Calculated properties

| crystal | symmetry | functional | remark | result |
|---|---|---|---|---|
| Sr3Ca5N4Se | Cm | DFT (PBEsol) | doubtful: the cell and its end members may not have kept one structure | energy relative to the composition-weighted average of Ca8N4Se and Sr8N4Se in their F-43m forms -15.62 meV/atom |
| CoZn | Pm-3m | WC | doubtful | total magnetic moment per atom 0.31 μB/atom |